compound; space group; functional; calculated smallest direct gap [eV]
Rb4Ge3Si; P-43n; HSE; 1.63
ZnFeO2; P-4m2; r2SCAN+U; 0.31